Compound & Symmetry & Case & Theory & Average lattice thermal conductivity at 300 K from the Boltzmann transport equation with a machine-learned potential [W m⁻¹ K⁻¹] & Largest principal value of the lattice thermal conductivity tensor at 300 K (machine learning interatomic potential, phonon BTE) [W m⁻¹ K⁻¹] & κ$_L$ along the lowest-κ direction at 300 K (MLIP, BTE) [W m⁻¹ K⁻¹] & Lattice thermal conductivity anisotropy ratio κ$_{max}$/κ$_{min}$ at 300 K (BTE, machine-learned potential) & MLIP-BTE average κ$_{lat}$ at 300 K with no isotope scattering [W m⁻¹ K⁻¹] & Mean ratio of phonon linewidth to phonon frequency at 300 K from the Boltzmann equation with MLIP force constants [%] \\
\hline
Al$_2$O$_7$Si$_2$ & C2/c & temperature: 300 & Boltzmann equation in PET-MAD, on a structure that the potential relaxed and DFT didn't & 16.71 & 17.45 & 15.89 & 1.10 & 16.76 & 0.81 \\